Computed values

OH-terminated α-cristobalite SiO₂(101) with 4.9 single Si-OH groups per nm², band of the antisymmetric N-H stretch of NH2 bonded to Hf (one mode per cell) at the reacting site after the step O-HfI3* + NH3 → O-HfI2(NH2)* + HI (earlier: HfI4 binds at O-H and loses I as HI), cell area 1.6 nm²
functional: r2SCAN+rVV10
remark: such values missed their lab check in r2SCAN+rVV10; the product may have lower forms
harmonic vibrational frequency: 3563 cm^-1
anharmonic frequency (Morse estimate): 3407 cm^-1
harmonic freq. (deuterated, H → D): 2624 cm^-1

β-Si₃N₄(0001) functionalized with NH₂ at 6.0/nm² and NH at 6.0/nm², gain peak (mostly the N-H stretch of weakly hydrogen-bonded NH bonded to two Si) in the infrared difference spectrum (after less before, reacting groups only, field normal to the surface, 20 cm-1 line width) of the step N-H* + N-HfCl3* → (N)2HfCl2* + HCl (earlier: HfCl4 binds at N-H and loses Cl as HCl), cell area 1.5 nm²
functional: r2SCAN+rVV10
remark: such values missed their lab check in r2SCAN+rVV10; the product may have lower forms
harmonic vibrational frequency: 3437 cm^-1